DFT results

DLPNO-CCSD(T)/CBS//B3LYP-D4 plus ωB97M-V/SMD solvation run on Si–N bond cleavage in Si(OH)3-NHCH3 (a cluster model of SiCN) by OH⁻ in aqueous solution, 3 further explicit waters, etchant at 1 mol/L, associative path (remark: this method missed its lab check) finished: G_rel of the 4th TS (Si–N bond-breaking step, 25 °C, separated reactants as reference) = -12.2 kJ mol⁻¹, Gibbs free energy of the product complex relative to the separated reactants at 25 °C = -57.3 kJ mol⁻¹
ωB97M-V//ωB97X-D3(BJ) run on removal of one neutral bromine atom from InH2Br⁺ in vacuum to leave InH2⁺ (remark: not checked against measurements) finished: 0 K dissociation energy = 0.60 eV
ωB97M-V/SMD//B3LYP-D4 run on the third transition state in the aqueous cleavage of the Si-N bond of Si(NH2)2F-NHSiH3 (a cluster model of silicon nitride) by H3PO4 with H3O⁺, 3 further explicit waters, etchant at 1 mol/L, its parts already together, associative path; at this point: Si-O forms finished: Si-N WBO (bond to leaving group) = 0.84, intrinsic atomic orbital (IAO) charge on the Si center = 1.84 e, IAO partial charge of the leaving nitrogen atom = -1.16 e, Si-O WBO (bond being formed) = 0.06
LAK on r2SCAN geometries run on amorphous In-Ga-Zn oxide (In:Ga:Zn = 3:2:1), O atom (bonded to 4 In; 3.01 Å from the defect) at an O vacancy (charge 0; the missing O was bonded to 2 In and 1 Zn; nearest metals In at 1.6 Å, In at 2.3 Å, Ga at 2.8 Å, Zn at 2.9 Å and Ga at 3.4 Å) (remark: such values missed their lab check; a learned potential made the glass) finished: ¹⁷O quadrupole coupling C_Q (eQV_zz/h) = 3.46 MHz
r2SCAN+rVV10//rev-vdW-DF2 run on SiClI2(a) → SiClI(a) + I(a) on the Si-terminated (10-12) face of TaSi2 (remark: not checked against measurements; the surface itself rearranges) finished: energy of reaction with all species adsorbed separately = -0.51 eV
r2SCAN+rVV10 run on a free-standing (100) film of 6 cation layers cut from antipolar orthorhombic (Pbca) HfO2, indexed on a 10.0 × 5.2 × 5.0 Å cell, with 1 × (O replaced by 2 F) on each face per 26 Å² cell (remark: not checked against measurements; the k-mesh can miss a band edge) finished: average ionization potential of the two surfaces = 9.06 eV, electron affinity averaged over both surfaces = 4.21 eV, calculated bandgap energy (counting any surface states) = 4.8 eV
PBEsol run on Nb7As4 (C2/m), r2SCAN structure, axes b < c < a finished: ρλ product (constant mean free path, from the direction-averaged conductivity) = 22.3 ×10⁻¹⁶ Ω m²
r2SCAN ΔSCF on r2SCAN+rVV10 geometries run on bare Al(111), Mo atom (in C5MoO5; bonded to 5 C, and to 3 Al of the surface) of the adsorbed product of the step Mo(CO)6 → Mo(CO)5* + CO*, coverage 0.91 per nm² (remark: not checked against measurements; the product may have lower forms; less sure for a transition metal in a compound) finished: Mo 3d5/2 chemical shift ΔEB referenced to Mo with 6 C neighbours in hexacarbonylmolybdenum vapour after adding the work function of the surface without the adsorbate = -2.35 eV, initial-state part of the Mo 3d5/2 shift (relative to Mo bonded to 6 C in gaseous hexacarbonylmolybdenum, after adding the adsorbate-free surface's work function) = -0.10 eV, final-state (screening) part of the Mo 3d5/2 shift (relative to Mo bonded to 6 C in gaseous hexacarbonylmolybdenum, after adding the adsorbate-free surface's work function) = -2.25 eV
PBEsol on r2SCAN geometries run on TaN (P-6m2), Cu migration by the vacancy mechanism, on Ta's site, paired with a vacancy of Ta, rich limits set by the pure elements or spontaneous vacancies, ignoring other compounds (remark: the same calculation in r2SCAN missed its lab check; diffusion in real samples may be far faster) finished: Ta-rich activation energy for diffusion via equilibrium vacancies = 6.22 eV, N-rich activation energy for diffusion via equilibrium vacancies = 3.55 eV
PBEsol run on Σ41 (540)[001] symmetric tilt grain boundary in fcc Cu (remark: not checked against measurements; a lower structure may exist; may depend on the cell's size) finished: W_sep (work of separation) = 3.40 J m⁻²
harmonic transition-state theory on optB88-vdW//rev-vdW-DF2 run on reaction Ru(C2H5)Cp(CO)* → Ru(C2H5)(Cp)* + CO* on Ru(0001) (remark: the same calculation in rev-vdW-DF2 missed its lab check on barriers) finished: log10(kf/s⁻¹) at 200 °C = 12.3, log10(kf/s⁻¹) at 300 °C = 12.6, log10(kf/s⁻¹) at 400 °C = 12.7, log10 kb (s⁻¹ per site, unit coverages) at 300 °C = 9.3
PBE0-D3(BJ)//ωB97X-D3(BJ) run on gaseous Co(CO)2(NO)(PH3), name: dicarbonyl(nitrosyl)(phosphine)cobalt (remark: not checked against measurements; the double hybrid and the other functionals disagree) finished: EA (vertical) = 0.40 eV
RPBE run on tantalum (Ta) (Im-3m), under a constant hydrostatic tension of 2 GPa, in tension along [111], other stresses relaxed, stress and strain counted from the hydrostatic state (remark: past the first instability in r2SCAN) finished: true stress σ at a tensile strain of 35% = 25.7 GPa, true stress σ at a tensile strain of 37.5% = 25.7 GPa, true stress σ at a tensile strain of 40% = 25.1 GPa
HSE06 run on Al3YN4 (Cm), molybdenum-for-yttrium substitution (Mo_Y), an ordered alloy, with the pure elements as reservoirs (remark: a hybrid suits this metal reservoir poorly; not checked against measurements) finished: energy of defect formation with the Fermi level at the gap centre = 2.12 eV, most stable charge state with the Fermi level at midgap = 2 e, formation energy at the VBM for charge state +3 = -2.63 eV, formation energy at the VBM for charge state +2 = -1.62 eV, formation energy at the VBM for charge state +1 = 0.30 eV, formation energy at the VBM for charge state 0 = 3.19 eV
PBEsol run on pentamolybdenum trisilicide (Mo5Si3) (I4/mcm), interstitial nitrogen atom (N_i) (remark: not checked against measurements) finished: formation energy relative to the most stable N site in the extreme Mo-rich limit, where a native defect has zero formation energy = 0.26 eV, formation energy relative to the most stable N site in the extreme Si-rich limit, where a native defect has zero formation energy = 0.09 eV, relative formation energy of N (most stable site = 0) at chemical potentials midway between the two limits = 0.00 eV
HSE06 (relaxed in HSE06) run on interstitial fluorine in amorphous indium gallium oxide (In:Ga = 1:5), at a site where it rests at charge -1 as a fluoride ion, with F bonded to Ga at 1.98 Å, Ga at 2.01 Å, Fermi level at the conduction band minimum, against ½F2 (remark: a learned potential made the glass; not checked against measurements; one site in one model) finished: energy of formation for charge state -1 = -3.30 eV
HSE06 on r2SCAN geometries run on amorphous InGaZnO4 of low density (4.75 g/cm³), Zn atom (bonded to 4 O at 1.90 to 2.03 Å), defect-free, quenched sample 2 (remark: such values missed their lab check; a learned potential made the glass) finished: ⁶⁷Zn C_Q = 20.3 MHz
rev-vdW-DF2 with HSE06 band edges run on ordered Sc0.125Al0.875N (Cm), iron-for-aluminum substitution (Fe_Al), an ordered alloy, on the 2a site with 4 N neighbours at a mean 1.91 Å, with the pure elements as reservoirs (remark: not checked against measurements) finished: energy of defect formation with the Fermi level at the gap centre = 3.73 eV, most stable charge state with the Fermi level at midgap = 0.00 e
r2SCAN+rVV10 run on an adatom of Au on free-standing monolayer SnSe (puckered) (remark: not checked against measurements) finished: neutral defect formation energy referenced to fcc Au = 1.83 eV
ωB97M-V//ωB97X-D3(BJ) run on dipolar dissociation (DD) channel e⁻ + GeI2 → I⁻ + [GeI]⁺ + e⁻ (gas phase) (remark: not checked against measurements) finished: thermodynamic threshold (T = 0 K) = 6.83 eV
PBEsol ΔSCF on r2SCAN+rVV10 geometries run on hydroxylated α-Al2O3(0001), with 15.3 bridging OH per nm², surface O atom (bonded to H and Al, and to Al of the adsorbate; donating an H bond to O; 0.2 Å above the adsorbate-free surface's top heavy atom) beside the adsorbed product of the step O-AlEt2* + H2O → O-AlEt(OH)* + C2H6 (earlier: AlEt3 monomer binds at O-H and loses Et as C2H6), coverage 0.73 per nm² (remark: its lab check passed, but had no case like this; the product may have lower forms) finished: O 1s BE (vs. E_vac of the adsorbate-free surface, one-point calibration to experiment) = 536.17 eV, O 1s chemical shift referenced to the substrate's own O 1s line = 1.83 eV
r2SCAN run on amorphous In-Ga oxide (In:Ga = 1:2), O atom (neighbours Ga at 1.82 Å (which has 4 O), In at 2.11 Å (6 O), In at 2.14 Å (6 O); 3.88 Å from the defect) at an O vacancy (charge 0; the missing O was bonded to 1 In and 2 Ga; nearest metals Ga at 1.6 Å, Ga at 1.8 Å, In at 2.2 Å, Ga at 3.2 Å and Ga at 3.5 Å) (remark: such values missed their lab check; a learned potential made the glass) finished: ¹⁷O quadrupole coupling C_Q (eQV_zz/h) = 5.05 MHz, asymmetry ηQ of the quadrupole coupling tensor = 0.76
ωB97M-V/C-PCM//B3LYP-D4 run on reaction of H2SO4 with Ge(OH)3–OGe(OH)3 (model compound for GeO2) that cleaves the Ge–O linkage in aqueous solution, 3 further explicit waters, etchant at 1 mol/L, its parts already together, associative path (remark: this method missed its lab check) finished: Gibbs free energy barrier at 25 °C (largest rise from the reactants or any preceding minimum) = 34.3 kJ mol⁻¹, log10 k (Eyring, per bond, k in s⁻¹, 25 °C, 1 M preassociated etchant) = 6.8
HSE06 (relaxed in HSE06) run on (N2)_i in amorphous In–Ga–Zn–O (In:Ga:Zn = 2:1:1), Fermi level at the conduction band minimum, against N2 gas (remark: a learned potential made the glass; not checked against measurements; without dispersion) finished: std. dev. of E_form over sites bordering voids at charge 0 = 0.69 eV